Computed values

| Compound | Case | Theory | Remark | Ionisation potential averaged over the two faces [eV] | Eea averaged over the two sides [eV] | Theoretical VBM–CBM gap (counting any surface states) [eV] |
|---|---|---|---|---|---|---|
| unsupported (211) nanosheet comprising 5 cationic layers of antipolar Pbca-ZrO₂ | indexed on a 10.1 × 5.3 × 5.1 Å cell, with 4 × (O replaced by NH) on each face per 91 Å² cell | one-shot HSE06 on r2SCAN+rVV10 orbitals and geometries | not checked against measurements; sensitive to the arrangement of H; the k-mesh can miss a band edge | 6.36 | 1.75 | 4.6 |